Q: What does DD-PBE0 on HSE06 geometries give for a nearest-neighbor Li(Ga)–Fe(Ga) pair in wurtzite GaN in P63mc (charge -1, spin 3, about Cs symmetry, nucleus: Fe with 4 N at 1.88 to 2.00 Å, part of the defect and with the most spin) (remark: transition-metal guests' couplings missed their lab check; a state with opposed spins is lower; not HSE06's ground state; the orbital term is left out, and may be large)?
A: The isotropic ⁵⁷Fe hyperfine coupling a is -11.4 MHz and the axial ⁵⁷Fe hyperfine coupling b (A∥ = a + 2b) is -0.16 MHz.